Computed values

Calculations on a C atom (in C2H6N; bonded to 3 H and N; C-N 1.44 Å) of the adsorbed product of the step Ta(NMe2)5 → Ta(NMe2)4* + NMe2* on bare Ru(0001) (coverage 0.99 per nm²) with r2SCAN ΔSCF on r2SCAN+rVV10 geometries (remark: not checked against measurements; the product may have lower forms) yield a C 1s XPS chemical shift vs. C bonded to 3 H and N in gas-phase Ta[N(CH3)2]5 (adsorbate-free surface work function added) of -0.10 eV.

Calculations on CH<sub>3</sub>CH<sub>2</sub>I* dissociation to CH<sub>2</sub>CH<sub>2</sub>I* + H* on PF<sub>3</sub>/Rh(111) with 3.0 PF<sub>3</sub> species/nm² (surface cell area 1.01 nm²) with rev-vdW-DF2 (remark: this method missed its lab check on clean surfaces' barriers; any barrier to entering the layer is left out; further bonds break past the saddle) yield an apparent activation barrier, referenced to the gas-phase reactant of -0.55 eV.

Calculations on a Ga atom (neighbours O at 1.82, 1.86 and 1.95 Å; nearest metal Zn at 2.62 Å; 3.17 Å from the defect) with the most spin in its sphere at an O vacancy holding one H (charge 0; as H on metal; the missing O was bonded to 1 In, 1 Ga and 1 Zn; nearest metals Zn at 2.3 Å, Ga at 2.4 Å, In at 2.6 Å, Ga at 2.9 Å and Zn at 3.1 Å) in a-In–Ga–Zn–O with cation ratio In:Ga:Zn = 1:4:1 with LAK on r2SCAN geometries (remark: not checked against measurements; a learned potential made the glass; the isotropic part lacks core polarization; this form is never the stable one in HSE06) yield an isotropic ⁶⁹Ga hyperfine interaction A<sub>iso</sub> of 2422 MHz, a principal ⁶⁹Ga hyperfine coupling constant of smallest magnitude of 2350 MHz, a ⁶⁹Ga hyperfine tensor eigenvalue of second-largest magnitude of 2357 MHz and a ⁶⁹Ga HFC tensor principal value of greatest magnitude of 2559 MHz.

With PBEsol on HSE06 geometries, we obtain for Ca on Ga's site next to Fe on Ga's site in wurtzite GaN (P63mc) (charge -1, spin 5/2, about Cs symmetry, nucleus: Ca with 4 N at 2.22 to 2.24 Å, part of the defect, 3.17 Å from the atom with the most spin) a calcium-43 NQCC of -0.32 MHz and a site spin magnetisation (Voronoi-cell integration) of 0.021 electrons.

With PBEsol ΔSCF on r2SCAN geometries, we obtain for a pair made of a substitutional In impurity at the Hf site and the Li interstitial in baddeleyite-type HfO<sub>2</sub> (charge 0, atom: Li with 5 O at 1.86 to 2.11 Å, 1 In at 2.36 Å and 1 Hf at 2.62 Å, part of the defect) (remark: such values missed their lab check, which had only other elements) a Li 1s core-level shift with respect to Li_Hf in the -3 charge state of 0.86 eV.

Calculations on the band of the Si-O stretch of OH bonded to Si (mixed with the motion of the slab's own bonds; bend of OH bonded to Si; the lower in wavenumber of 2 such; one mode per cell) at the reacting site after the step O-HfI3* + H → O-HfI2* + HI (earlier: HfI4 binds at O-H and loses I as HI) on Q³ α-cristobalite SiO<sub>2</sub>(101) surface (4.9 SiOH nm⁻²) (cell area 1.6 nm²) with r2SCAN+rVV10 (remark: not checked against measurements; the product may have lower forms; less sure, as it couples to atoms that were held) yield an IR intensity per cell with the field normal to the surface of 23 km/mol.

With rev-vdW-DF2, we obtain for surface-bound Si<sub>2</sub>H<sub>6</sub> on (210)-oriented HfSi (silicon termination, axial lengths b < c < a) (remark: this method missed its lab check on binding energies; an adsorbate has partly split) a G<sub>ads</sub> (harmonic), 10 Pa, 200 °C of -0.71 eV, a G<sub>ads</sub> (harmonic), 10 Pa, 300 °C of -0.44 eV and a G<sub>ads</sub> (harmonic), 10 Pa, 400 °C of -0.16 eV.

Calculations on OH-bearing a-Ta<sub>2</sub>O<sub>5</sub> + 0.8 HCl(ads)/nm² in a rearranged geometry (1.27 nm² surface cell) with r2SCAN+rVV10 (remark: from a provisional projection; one patch of a glass that a learned potential made; the starting surface has a lower form) yield an initial-state average ICOHP of the back bonds to Ta left unbroken, for surface O that gains 1 added H neighbours of -6.59 eV and a post-modification mean ICOHP of surviving back bonds to Ta at surface O bonded to 1 added H of -4.23 eV.

Calculations on the reaction Ir(MeCp)(cod)* + O* → Ir(cyclo[C(CH2)CHCHCHCH])(cod)* + OH* on Ir(111) precovered with 7.4 O per nm² (1.61 nm² cell, cod: 1,5-cyclooctadiene) with rev-vdW-DF2 (remark: this method missed its lab check on clean surfaces' barriers; includes a transfer of charge that depends on the cell, and is probably overstated; the barrier may be too high, as the path starts above the reactants' lowest state) yield an energy barrier measured from the isolated adsorbed reactants of 1.06 eV.

Calculations on a pair made of a substitutional Ca impurity at the Ga site and a substitutional Zr impurity at the Ga site in monoclinic Ga<sub>2</sub>O<sub>3</sub> (charge 0, on the Ga site with 6 O at 1.94 to 2.07 Å, atom: Ca with 6 O at 2.16 to 2.35 Å, part of the defect) with r²SCAN yield a ground-state q<sub>Bader</sub>(Ca) of 1.55 e.

Calculations on an O atom (bonded to 2 In and 2 Zn; 3.18 Å from the defect) at an O vacancy holding one H (charge +1; as H on metal; the missing O was bonded to 2 In and 2 Zn; nearest metals Zn at 1.7 Å, In at 2.2 Å, In at 2.5 Å, Zn at 2.7 Å and Ga at 3.2 Å) in a-In–Ga–Zn–O with cation ratio In:Ga:Zn = 1:1:2 with HSE06 on r2SCAN geometries (remark: such values missed their lab check; a learned potential made the glass) yield a nuclear quadrupole coupling constant C_Q of ¹⁷O of 2.21 MHz.

Calculations on the band of the Hf-O stretch of O bonded to Hf and In (mixed with the In-O stretch of O bonded to Hf and In; one mode per cell) at the reacting site after the step O-H* + O-HfCl3* → (O)2HfCl2* + HCl (earlier: HfCl4 binds at O-H and loses Cl as HCl) on amorphous InGaZnO4 with 6.9 OH per nm² (1.2 nm² cell) with rev-vdW-DF2 (remark: one small patch, and a learned potential made the glass; the product may have lower forms) yield an average interatomic distance in the bonds that stretch of 1.879 Å.